Computed values

Crystal  Space group  System  Theory  Remark  Result
tetragonal CuAlGeS₄  I4̄  antisite aluminum on the copper sublattice (AlCu)  HSE  further charges may be stable  trap level E_t − E_v (+2/0) 1.89 eV; trap depth E_c − E_t (+2/0) 1.08 eV; trap level E_t − E_v (0/-1) 2.42 eV; trap depth E_c − E_t (0/-1) 0.55 eV; trap level E_t − E_v (-1/-2) 2.76 eV; trap depth E_c − E_t (-1/-2) 0.21 eV
Cu₂MoSe₄  P-42m  Sm replacing Cu  r2SCAN+rVV10 with HSE06 band edges  further charges may be stable; 4f levels left out  trap level E_t − E_v (+2/+1) 0.42 eV; trap depth E_c − E_t (+2/+1) 0.93 eV; trap level E_t − E_v (+1/0) 1.14 eV; trap depth E_c − E_t (+1/0) 0.21 eV
rhombohedral Li₇TaO₆  R3  interstitial lithium (Liᵢ)  r2SCAN with HSE06 band edges  further charges may be stable  trap level E_t − E_v (+1/0) 4.68 eV; trap depth E_c − E_t (+1/0) 1.42 eV
rock-salt lead selenide  Fm3̄m  selenium vacancy (VSe)  r2SCAN+rVV10 with HSE06 band edges  further charges may be stable  trap level E_t − E_v (+2/+1) 0.39 eV; trap depth E_c − E_t (+2/+1) 0.33 eV; trap level E_t − E_v (+1/0) 0.40 eV; trap depth E_c − E_t (+1/0) 0.32 eV
monoclinic CaIn₂F₈  C2/m  interstitial indium (Inᵢ)  HSE  -  trap level E_t − E_v (+3/+1) 4.54 eV; trap depth E_c − E_t (+3/+1) 2.36 eV
monoclinic ordered Hf₀.₅Zr₀.₅O₂  Pc  aluminum–tungsten complex (AlHf–WHf), long-range-ordered alloy  r²SCAN  -  trap level E_t − E_v (+2/+1) 0.14 eV; trap level E_t − E_v (+1/0) 2.74 eV; trap level E_t − E_v (0/-1) 3.17 eV; trap level E_t − E_v (-1/-2) 3.98 eV
orthorhombic ordered CdTe₀.₇₅Se₀.₂₅  Pmm2  antisite tellurium on the cadmium sublattice (TeCd), 1a site at (0, 0, 0)  HSE  -  trap level E_t − E_v (+2/+1) 0.21 eV; trap depth E_c − E_t (+2/+1) 1.18 eV; trap level E_t − E_v (+1/0) 0.52 eV; trap depth E_c − E_t (+1/0) 0.87 eV
Cu2Ga2Te3S  C2  Mg on Cu's site  HSE  -  trap level E_t − E_v (+1/0) 1.47 eV; trap depth E_c − E_t (+1/0) 0.01 eV
Zn3BeS4  I-42m  Zn on S's site  r2SCAN with HSE06 band edges  -  trap level E_t − E_v (-1/-2) 3.75 eV; trap depth E_c − E_t (-1/-2) 0.25 eV
ilmenite-type ZnTiO3  R-3  N on O's site  HSE  further charges may be stable  trap level E_t − E_v (+3/+1) 1.83 eV; trap depth E_c − E_t (+3/+1) 3.05 eV; trap level E_t − E_v (+1/-1) 1.85 eV; trap depth E_c − E_t (+1/-1) 3.03 eV
calcite-type InBO3  R-3c  Ge on B's site  HSE  -  trap level E_t − E_v (+1/0) 4.01 eV; trap depth E_c − E_t (+1/0) 0.69 eV; trap level E_t − E_v (0/-1) 4.09 eV; trap depth E_c − E_t (0/-1) 0.61 eV
monoclinic hafnia  P2₁/c  calcium–magnesium complex (CaHf–MgHf)  HSE  the host may rearrange around Ca_Hf–Mg_Hf(0); the host may rearrange around Ca_Hf–Mg_Hf(-2)  trap level E_t − E_v (0/-2) 1.35 eV; trap depth E_c − E_t (0/-2) 4.34 eV
B3 aluminum arsenide  -  silicon–silicon complex (SiAl–SiAl)  HSE  -  trap level E_t − E_v (+2/0) 1.69 eV; trap depth E_c − E_t (+2/0) 0.40 eV
tetragonal SrMgSbF  P4/nmm  antimony vacancy (VSb)  HSE  -  trap level E_t − E_v (+2/+1) 0.21 eV; trap depth E_c − E_t (+2/+1) 1.47 eV; trap level E_t − E_v (+1/0) 1.51 eV; trap depth E_c − E_t (+1/0) 0.17 eV
trigonal Sc₂In₄O₉  P3̄c1  zirconium substitutional on scandium (ZrSc)  r2SCAN with HSE06 band edges  -  trap level E_t − E_v (+1/0) 3.99 eV; trap depth E_c − E_t (+1/0) 0.02 eV
monoclinic LaBiO₄  C2/c  antisite lanthanum on the bismuth sublattice (LaBi)  HSE  -  trap level E_t − E_v (+2/+1) 1.34 eV; trap depth E_c − E_t (+2/+1) 1.11 eV
Ba3ZnPtO6  R-3c  Pt on Zn's site  HSE  further charges may be stable  trap level E_t − E_v (+2/0) 0.49 eV; trap depth E_c − E_t (+2/0) 3.83 eV; trap level E_t − E_v (0/-2) 3.11 eV; trap depth E_c − E_t (0/-2) 1.20 eV
pseudobrookite magnesium dititanate  -  nitrogen substitutional on oxygen (NO), 8f site at (0, 0.31, 0.06)  HSE  -  trap level E_t − E_v (+3/+2) 1.83 eV; trap depth E_c − E_t (+3/+2) 2.65 eV
monoclinic zinc phosphorus trisulfide  C2/m  sulfur vacancy (VS), on the 8j site with fractional coordinates 0.25, 0.33, 0.25  HSE  -  trap level E_t − E_v (+2/0) 0.24 eV; trap depth E_c − E_t (+2/0) 2.93 eV
rhombohedral BiSb₃Te₆  R3̄m  antisite tellurium on the bismuth sublattice (TeBi)  r2SCAN+rVV10 with HSE06 band edges  -  trap level E_t − E_v (+1/0) 0.41 eV; trap depth E_c − E_t (+1/0) 0.12 eV
monoclinic SrSi₇N₁₀  Pc  carbon substitutional on nitrogen (CN), 2a site at (0.63, 0.13, 0.3)  HSE  -  trap level E_t − E_v (+3/+2) 0.81 eV; trap depth E_c − E_t (+3/+2) 4.52 eV; trap level E_t − E_v (+2/+1) 0.90 eV; trap depth E_c − E_t (+2/+1) 4.43 eV; trap level E_t − E_v (+1/0) 1.16 eV; trap depth E_c − E_t (+1/0) 4.16 eV
InGa2N3  Cmc21  In vacancy  r2SCAN with HSE06 band edges  further charges may be stable  trap level E_t − E_v (-2/-3) 2.03 eV; trap depth E_c − E_t (-2/-3) 0.13 eV
beta-gallium(III) oxide  -  chlorine–fluorine complex (ClO–FO)  r²SCAN  the host may rearrange around Cl_O–F_O(0); at or just beyond a band edge in HSE06  trap level E_t − E_v (+2/0) 3.38 eV
Cs2ZnAt4  P21/m  At vacancy, site 4f at 0.45 0.51 0.71  r2SCAN+rVV10 with HSE06 band edges  -  trap level E_t − E_v (+1/0) 2.16 eV; trap depth E_c − E_t (+1/0) 0.90 eV; trap level E_t − E_v (0/-1) 2.17 eV; trap depth E_c − E_t (0/-1) 0.89 eV